{"compound": "C14 TiCr2", "system": "-3% biaxial strain in the (0001) plane, other dimensions held", "method": "optB88-vdW", "density of states N(E) averaged over approximately E_F ± 0.4 eV [states/eV per atom]": 0.809}
{"compound": "Ga4AlInN6", "space_group": "R3", "method": "hybrid DFT (HSE06)", "electron effective mass m* [m0]": 0.20}
{"compound": "FeCu4CoAl6", "space_group": "Amm2", "method": "PET-OMat-S (machine-learned potential)", "remark": "without LO-TO splitting", "highest Γ-point phonon frequency [1/cm]": 356}
{"compound": "Sc4SeS2", "space_group": "R-3m", "method": "DFT (r2SCAN)", "E_f [eV per atom]": -1.74}
{"compound": "lanthanum antimonide", "space_group": "F-43m", "method": "vdW-DF", "remark": "doubtful: it includes the strain energy of another functional's geometry", "relative total energy (Pm-3m phase taken as zero) [meV/atom]": 177.1}
{"compound": "Yb3InN2", "space_group": "P6_3/mmc", "method": "DFT (r2SCAN)", "volume per atom [A^3/atom]": 19.3}
{"compound": "Sc2In2P3F3", "space_group": "C2", "system": "-3% uniaxial strain along [010]", "method": "DFT (r2SCAN)", "hole effective mass (harmonic mean over directions) [m0]": 1.493, "E_strain [meV/atom]": 2.290, "axial stress under uniaxial loading (tensile positive) [GPa]": -1.102}
{"compound": "Co4Pt3Mn2", "space_group": "C2/m", "method": "PET-OMat-S (machine-learned potential)", "volume per atom [A^3/atom]": 13.2}
{"compound": "lanthanum oxyorthosilicate", "space_group": "C2/c", "system": "+3% biaxial strain in the (001) plane", "method": "DFT (r2SCAN)", "volume per atom [A^3/atom]": 16.8}
{"compound": "arsenic triselenide", "space_group": "C2/m", "system": "+1% uniaxial strain along [010]", "method": "PBE0", "calculated E_g [eV]": 1.60, "lab value": "unstrained As2Se3 (amorphous): optical gap = 1.8 eV (approximate)"}
{"compound": "ordered In0.75Al0.25Sb0.375As0.625", "space_group": "R3m", "system": "at 4 GPa", "method": "hybrid DFT (HSE06)", "calculated minimum direct band gap [eV]": 0.270}
{"compound": "Co2B", "space_group": "I4/mcm", "system": "+1% uniaxial strain along [110]", "method": "optB86b-vdW", "calculated E_g [eV]": 0.00, "lab value": "unstrained Co2B (I4/mcm): band gap = 0 eV (a metal, no gap)"}
{"compound": "magnesium sulfide", "space_group": "P3m1", "method": "HISS+SOC", "calculated minimum direct band gap [eV]": 5.070, "hole effective mass (harmonic mean over directions) [m0]": 0.847}
{"compound": "CeBiO2Te", "space_group": "P2_1/m", "method": "MACE-MPA-0 (machine-learned potential)", "Hill-averaged shear modulus G_H [GPa]": 16.54, "E_Hill [GPa]": 42.11, "ν_H": 0.273, "longitudinal sound velocity v_l (polycrystalline) [km s⁻¹]": 2.748, "transverse wave speed c_T in a polycrystalline solid [km s⁻¹]": 1.535, "θ_D^el [K]": 176.2}
{"compound": "Ti2Si", "space_group": "I4/mcm", "system": "on the lattice of V2Si", "method": "DFT (PBEsol)", "density of states N(E) averaged over approximately E_F ± 0.2 eV [states/eV per atom]": 0.472}
{"compound": "Rh4Ni3", "space_group": "Cm", "method": "DFT (r2SCAN)", "density of states N(E) averaged over approximately E_F ± 0.2 eV [states/eV per atom]": 1.208, "spin polarization near the Fermi level [%]": -18.48, "max. atomic spin moment m_s [μ_B]": 0.894}